DFT results

1. ZrGe$_2$O$_6$ in P$\bar{3}$1m, No. 162: r²SCAN energy of a vacancy of O in a face 3.43 eV